First-principles data

ordered Ge0.25Si0.75 (P-4m2), Ti(Ge) defect, chemically ordered alloy
functional: HSE06
off-centre displacement of the Ti atom at charge 0: 0.07 Å
minimum Ti–Si interatomic distance in charge state -1: 2.50 Å
off-centre displacement of the Ti atom at charge -1: 0.04 Å